DFT results

When Br substituting for Se (3-fold site) in LaZr4Se8 (R-3m) (1 in 16) is calculated with SevenNet-0 (machine-learned potential), the substitution energy is 0.06 eV.
When the Va_Si[0] defect (site 4 of 5) in Ge9Si5 (Cm, No. 8) (42-atom supercell) is calculated with HSE06, the computed widest gap in the density of states around EF is 0.293 eV and the computed electronic gap between occupied and empty levels is 0.000 eV.
When the (110) surface of CsAuC2 (P4/mmm) (16.7 Å film) is calculated with HSEsol, the computed lowest direct band-gap energy E_dir is 2.654 eV.
We ran PBEsol on the (10-10) surface of PdNiSn (P-62m) (6.1 Å film) and found that its γ_surf is 1.56 J/m2.